Computed values

According to r2SCAN+rVV10, the polar Pca2₁ phase of Hf₀.₅Zr₀.₅O₂ with 6.25 cat.% Ga and compensating vacancies on 1.56% of O sites (-1% biaxially strained (111) film, disorder represented by a single Hf₁₅Zr₁₅Ga₂O₆₃ SQS, concerted polarization flip via Pbcm as the oxygens pass between cations from one side of their plane to the other) (remark: this method missed its lab check; real films switch at far lower fields) has a forward intrinsic coercive field (maximum-slope estimate from the switching path) of 15.8 MV/cm and a backward-switching intrinsic E_c, from the steepest gradient of the energy–polarization path of 14.4 MV/cm.

According to r2SCAN+rVV10, GaN (wurtzite), Zn content 12.5% and Si content 12.5% of cation sites (cell relaxed to zero stress, single Ga₃₆Zn₆Si₆N₄₈ SQS, all units switched together via the layered hexagonal phase) (remark: this method missed its lab check; real films switch at far lower fields) has a forward intrinsic coercive field (maximum-slope estimate from the switching path) of 42.9 MV/cm and a backward-switching intrinsic E_c, from the steepest gradient of the energy–polarization path of 42.8 MV/cm.

According to r2SCAN, wurtzite-type AlN with boron on 25% of the cation sites, segregated to every second (0001) plane (zero stress, Al₃₆B₁₂N₄₈ supercell, homogeneous polarization switching via the layered hexagonal phase) (remark: the same calculation in r2SCAN+rVV10 missed its lab check; real films switch at far lower fields) has a forward intrinsic coercive field (maximum-slope estimate from the switching path) of 70.2 MV/cm and a backward-switching intrinsic E_c, from the steepest gradient of the energy–polarization path of 65.7 MV/cm.

At the r2SCAN+rVV10 level, wurtzite GaN with 16.7% Y on the cation sublattice ((0001)-oriented film at -2% epitaxial strain, biaxial, one Ga₄₀Y₈N₄₈ special quasirandom structure, uniform switching through the hexagonal layered (h-BN-type) phase) (remark: this method missed its lab check; real films switch at far lower fields) shows a forward intrinsic coercive field (maximum-slope estimate from the switching path) of 46.1 MV/cm and a backward-switching intrinsic E_c, from the steepest gradient of the energy–polarization path of 44.5 MV/cm.

At the LDA level, polar orthorhombic (Pca21) ZrO2 with La on 6.25% of the cation sites and compensating vacancies on 1.56% of the O sites, with the dopants filling adjacent cation planes in turn, normal to the polar phase's c axis (stress-free, Zr30La2O63 cell, uniform polarization reversal with the polar and spacer layers swapping roles) (remark: the same calculation in r2SCAN+rVV10 missed its lab check; real films switch at far lower fields) shows a forward intrinsic coercive field (maximum-slope estimate from the switching path) of 7.2 MV/cm and a backward-switching intrinsic E_c, from the steepest gradient of the energy–polarization path of 7.3 MV/cm.

At the r2SCAN level, polar orthorhombic (Pca21) ZrO2 with Ga on 6.25% of the cation sites and Nb on 6.25% of the cation sites (stress-free, one quasi-random Zr28Ga2Nb2O64 cell, uniform polarization reversal with the polar and spacer layers swapping roles) (remark: the same calculation in r2SCAN+rVV10 missed its lab check; another path to the same state is lower; real films switch at far lower fields) shows a forward intrinsic coercive field (maximum-slope estimate from the switching path) of 8.8 MV/cm and a backward-switching intrinsic E_c, from the steepest gradient of the energy–polarization path of 6.8 MV/cm.

According to LDA, the polar Pca2₁ phase of ZrO₂ with 6.25 cat.% Gd and compensating vacancies on 1.56% of O sites (+1% biaxially strained (001) film, disorder represented by a single Zr₃₀Gd₂O₆₃ SQS, concerted polarization flip via Pbcm as the oxygens pass between cations from one side of their plane to the other) (remark: the same calculation in r2SCAN+rVV10 missed its lab check; real films switch at far lower fields) has a forward intrinsic coercive field (maximum-slope estimate from the switching path) of 16.2 MV/cm and a backward-switching intrinsic E_c, from the steepest gradient of the energy–polarization path of 14.7 MV/cm.

According to r2SCAN, polar orthorhombic (Pca21) ZrO2 ((001) film at +1% biaxial strain, uniform polarization reversal with the polar and spacer layers swapping roles) (remark: the same calculation in r2SCAN+rVV10 missed its lab check; real films switch at far lower fields) has a forward intrinsic coercive field (maximum-slope estimate from the switching path) of 9.5 MV/cm and a backward-switching intrinsic E_c, from the steepest gradient of the energy–polarization path of 10.2 MV/cm.

According to LDA, polar Pca2₁ Hf₀.₅Zr₀.₅O₂ with cation-site fractions of 12.5% La and 12.5% Ta (no applied stress, one quasirandom Hf₁₂Zr₁₂La₄Ta₄O₆₄ supercell, single-domain homogeneous reversal by way of the T phase (P4_2/nmc)) (remark: the same calculation in r2SCAN+rVV10 missed its lab check; the polar phase is strongly distorted; real films switch at far lower fields) has a forward intrinsic coercive field (maximum-slope estimate from the switching path) of 6.5 MV/cm and a backward-switching intrinsic E_c, from the steepest gradient of the energy–polarization path of 7.9 MV/cm.

According to r2SCAN, polar orthorhombic (Pca21) HfO2 with La on 3.12% of the cation sites and Ta on 3.12% of the cation sites (stress-free, one quasi-random Hf30LaTaO64 cell, uniform polarization reversal with oxygen crossing the cation planes, through Pbcm) (remark: the same calculation in r2SCAN+rVV10 missed its lab check; real films switch at far lower fields) has a forward intrinsic coercive field (maximum-slope estimate from the switching path) of 18.6 MV/cm and a backward-switching intrinsic E_c, from the steepest gradient of the energy–polarization path of 19.3 MV/cm.

At the r2SCAN level, polar orthorhombic (Pca21) HfO2 with Cd on 6.25% of the cation sites and compensating vacancies on 3.12% of the O sites (stress-free, one quasi-random Hf30Cd2O62 cell, uniform polarization reversal with oxygen crossing the cation planes, through Pbcm) (remark: the same calculation in r2SCAN+rVV10 missed its lab check; real films switch at far lower fields) shows a forward intrinsic coercive field (maximum-slope estimate from the switching path) of 19.6 MV/cm and a backward-switching intrinsic E_c, from the steepest gradient of the energy–polarization path of 19.6 MV/cm.

According to r2SCAN+rVV10, the polar Pca2₁ phase of ZrO₂ with 6.25 cat.% Y and compensating vacancies on 1.56% of O sites (film orientation (001), biaxial strain 0%, one Zr₃₀Y₂O₆₃ SQS, switching path: uniform, polar ↔ spacer layer swap) (remark: this method missed its lab check; real films switch at far lower fields) has a forward intrinsic coercive field (maximum-slope estimate from the switching path) of 7.4 MV/cm and a backward-switching intrinsic E_c, from the steepest gradient of the energy–polarization path of 5.4 MV/cm.

At the LDA level, the polar Pca2₁ phase of Hf₀.₅Zr₀.₅O₂ with 6.25 cat.% La and compensating vacancies on 1.56% of O sites (film orientation (111), biaxial strain +1%, one Hf₁₅Zr₁₅La₂O₆₃ SQS, switching path: uniform, polar ↔ spacer layer swap) (remark: the same calculation in r2SCAN+rVV10 missed its lab check; real films switch at far lower fields) shows a forward intrinsic coercive field (maximum-slope estimate from the switching path) of 9.6 MV/cm and a backward-switching intrinsic E_c, from the steepest gradient of the energy–polarization path of 3.9 MV/cm.

At the PBEsol level, wurtzite Al₀.₆₇Sc₀.₃₃N with 4.17% Y on the cation sublattice (cell relaxed to zero stress, single Al₃₀Sc₁₆Y₂N₄₈ SQS, all units switched together via the layered hexagonal phase) (remark: the same calculation in r2SCAN+rVV10 missed its lab check; real films switch at far lower fields) shows a forward intrinsic coercive field (maximum-slope estimate from the switching path) of 8.7 MV/cm and a backward-switching intrinsic E_c, from the steepest gradient of the energy–polarization path of 9.3 MV/cm.

At the r2SCAN level, orthorhombic Pca2_1 HfO₂ with La and Ce on 12.5% and 6.25% of the cation sites and compensating V_O on 3.12% of the O sites (stress-free, one SQS (Hf₂₆La₄Ce₂O₆₂), homogeneous switching, polar layers become spacers and spacers become polar) (remark: the same calculation in r2SCAN+rVV10 missed its lab check; the polar phase is strongly distorted; real films switch at far lower fields) shows a forward intrinsic coercive field (maximum-slope estimate from the switching path) of 8.3 MV/cm and a backward-switching intrinsic E_c, from the steepest gradient of the energy–polarization path of 6.2 MV/cm.

At the r2SCAN level, orthorhombic Pca2_1 ZrO₂ with La and Ti on 6.25% and 3.12% of the cation sites and compensating V_O on 1.56% of the O sites (stress-free, one SQS (Zr₂₉La₂TiO₆₃), homogeneous switching, polar layers become spacers and spacers become polar) (remark: the same calculation in r2SCAN+rVV10 missed its lab check; real films switch at far lower fields) shows a forward intrinsic coercive field (maximum-slope estimate from the switching path) of 6.8 MV/cm and a backward-switching intrinsic E_c, from the steepest gradient of the energy–polarization path of 7.3 MV/cm.

According to PBEsol, polar orthorhombic (Pca2_1) Hf₀.₅Zr₀.₅O₂, W on 12.5% of cation sites, compensating cation vacancies on 6.25% of cation sites (no applied stress, one quasirandom Zr₁₄Hf₁₂W₄O₆₄ supercell, single-domain homogeneous reversal by way of the T phase (P4_2/nmc)) (remark: the same calculation in r2SCAN+rVV10 missed its lab check; the polar phase is strongly distorted; the tetragonal structure is distorted; real films switch at far lower fields) has a forward intrinsic coercive field (maximum-slope estimate from the switching path) of 28.4 MV/cm and a backward-switching intrinsic E_c, from the steepest gradient of the energy–polarization path of 26.8 MV/cm.

At the PBEsol level, the polar Pca2₁ phase of ZrO₂ with 12.5 cat.% Sc and compensating vacancies on 3.12% of O sites (σ = 0, Zr₂₈Sc₄O₆₂ SQS (one configuration), homogeneous P reversal through Pbcm, O anions traversing the metal planes) (remark: the same calculation in r2SCAN+rVV10 missed its lab check; the polar phase is strongly distorted; real films switch at far lower fields) shows a forward intrinsic coercive field (maximum-slope estimate from the switching path) of 17.7 MV/cm and a backward-switching intrinsic E_c, from the steepest gradient of the energy–polarization path of 17.4 MV/cm.

According to PBEsol, HfO₂ (Pca2₁) doped with Ce at 6.25% of the cation sublattice (film orientation (001), biaxial strain -1%, one Hf₃₀Ce₂O₆₄ SQS, switching path: uniform, polar ↔ spacer layer swap) (remark: the same calculation in r2SCAN+rVV10 missed its lab check; real films switch at far lower fields) has a forward intrinsic coercive field (maximum-slope estimate from the switching path) of 16.5 MV/cm and a backward-switching intrinsic E_c, from the steepest gradient of the energy–polarization path of 16.5 MV/cm.

According to LDA, wurtzite Al0.75Sc0.25N with Ga on 16.7% of the cation sites ((0001) film at +2% biaxial strain, one quasi-random Al28Sc12Ga8N48 cell, uniform polarization reversal through the layered hexagonal structure) (remark: the same calculation in r2SCAN+rVV10 missed its lab check; real films switch at far lower fields) has a forward intrinsic coercive field (maximum-slope estimate from the switching path) of 18.4 MV/cm and a backward-switching intrinsic E_c, from the steepest gradient of the energy–polarization path of 18.0 MV/cm.

According to r2SCAN+rVV10, Zr-doped wurtzite GaN with Zr on 18.8% of cation sites and charge-compensating vacancies on 6.25% of cation sites (cell relaxed to zero stress, single Ga₃₆Zr₉N₄₈ SQS, all units switched together via the layered hexagonal phase) (remark: this method missed its lab check; includes an atom's hop to another site; real films switch at far lower fields) has a forward intrinsic coercive field (maximum-slope estimate from the switching path) of 39.0 MV/cm and a backward-switching intrinsic E_c, from the steepest gradient of the energy–polarization path of 27.2 MV/cm.

At the PBEsol level, the polar Pca2₁ phase of Hf₀.₅Zr₀.₅O₂ with 6.25 cat.% Gd and compensating vacancies on 1.56% of O sites (film orientation (111), biaxial strain -3%, one Hf₁₅Zr₁₅Gd₂O₆₃ SQS, switching path: uniform, polar ↔ spacer layer swap) (remark: the same calculation in r2SCAN+rVV10 missed its lab check; real films switch at far lower fields) shows a forward intrinsic coercive field (maximum-slope estimate from the switching path) of 8.9 MV/cm and a backward-switching intrinsic E_c, from the steepest gradient of the energy–polarization path of 4.6 MV/cm.

According to r2SCAN, the polar Pca2₁ phase of ZrO₂ with 6.25 cat.% Mn and compensating vacancies on 3.12% of O sites (no applied stress, one quasirandom Zr₃₀Mn₂O₆₂ supercell, single-domain homogeneous reversal by way of the T phase (P4_2/nmc)) (remark: the same calculation in r2SCAN+rVV10 missed its lab check; probably an upper bound; real films switch at far lower fields) has a forward intrinsic coercive field (maximum-slope estimate from the switching path) of 7.7 MV/cm and a backward-switching intrinsic E_c, from the steepest gradient of the energy–polarization path of 4.3 MV/cm.

At the PBEsol level, polar orthorhombic (Pca21) ZrO2 with Mn on 3.12% of the cation sites and compensating vacancies on 1.56% of the O sites (stress-free, one quasi-random Zr31MnO63 cell, uniform polarization reversal with oxygen crossing the cation planes, through Pbcm) (remark: the same calculation in r2SCAN+rVV10 missed its lab check; real films switch at far lower fields) shows a forward intrinsic coercive field (maximum-slope estimate from the switching path) of 14.2 MV/cm and a backward-switching intrinsic E_c, from the steepest gradient of the energy–polarization path of 14.2 MV/cm.